DFT results

CaMgGe in F-43m by vdW-DF-cx => hole mass (harmonic mean over directions) 1.024 m_e, shear modulus (Hill average) 28.45 GPa, Young's modulus (Hill average) 69.54 GPa, elastic constant C11 95.69 GPa, elastic constant C12 14.70 GPa
O5TiW in Amm2, (010)-plane biaxial strain: -1.2% by PBEsol+U => volume 13 Å³ per atom
O4ScTa in P-1 by DFT-PBEsol => longest distance from Sc to its first shell of neighbours 2.226 Å
Eu7F12Cl2 in P-6 by PBE+U => net magnetic moment 2.3 μB per atom
AsF6Tl in R-3 by DFT-r2SCAN (remark: doubtful) => mean electron effective mass 0.88 electron masses
Pd3Cd3Bi2 in Pm by PET-OMAD-S (machine-learned potential) => formation energy -0.2 eV per atom
CSi11 in P3m1 by MACE-MPA-0 (machine-learned potential) => formation energy 0.2 eV per atom
MgVPCl in P4/mmm, -0.75% biaxial strain in the (001) plane by DFT-PBE => energy relative to the unstrained cell 0.897 meV/atom, mean in-plane stress, positive in tension -1.243 GPa